the Σ37 (750)[001] symmetric tilt grain boundary in fcc Cu was studied in DFT (r2SCAN) (remark: not checked against measurements), where its work of separation, W_sep equals 3.06 J/m2.
Within DFT (r2SCAN), N1 Ti1 is found to have a lattice parameter a of 4.232 Å. Experiment gives it a = 4.24 Å (fcc, bulk).
Interstitial Ni in Ni3Si [Pm-3m] was studied in RPBE + dilute-defect thermodynamics (remark: not checked against measurements; a host atom left its site as it relaxed; may not be converged with the cell's size), where its effective energy of formation of the defect at low temperature, stoichiometric crystal equals 3.31 eV.
Within transition-state theory on optB88-vdW//r2SCAN+rVV10, the reaction MoOCl3* + H2 → MoHOCl2* + HCl on OH-terminated a-HfO2 (6.7 groups/nm²) with MoOCl4 dissociatively chemisorbed as MoOCl3* + Cl* (10 Pa gas pressure, 1.19 nm² cell) (remark: not checked against measurements; a lower path may exist; one patch of a glass that a learned potential made; the precursor's own reaction is doubtful; the reference surface relaxed to a lower form) is found to have a kB T² d ln k/dT for the reaction from the adsorbed state at 250 °C of 1.21 eV, a log10 of the first-order rate constant for reaction of the adsorbed species, in s⁻¹, at 250 °C of -3.0 and a log10 of the reactive uptake coefficient at 250 °C of -14.8.